DFT results

| Formula | Symmetry | Case | Functional | Calculated band gap [eV] | lab value |
|---|---|---|---|---|---|
| In5GaTe4Se2 | - | sheet, +3% biaxial strain in its plane | HSE06 hybrid DFT | 1.81 | - |
| As4P3Br3 | - | sheet, -1.2% uniaxial strain along a shortest lattice vector | DFT (PBE) | 0.96 | - |
| HgCdSeTe | R3m, rhombohedral | at 2 GPa | DFT (PBE) | 0.00 | - |
| alpha-gallium(III) oxide | R-3c, rhombohedral | ε_biax = +1.5% in the (0001) plane | HSE06@PBE | 4.12 | unstrained Ga2O3 (α, corundum, R-3c): band gap = 5.1 eV |
| lead monoxide | - | atomically thin sheet | AM05 | 2.53 | - |
| Sn₃Hf₃N₈ | P-6, hexagonal | at 10 GPa | HSE06@PBE | 2.03 | - |
| W2Mo2Se7Te | P3m1 | +1% biaxial strain in the (0001) plane | HSE06@PBE | 1.02 | - |
| zincblende germanium carbide | F-43m, cubic | ε_biax = -1.5% in the (110) plane | HSE06@PBE | 2.23 | - |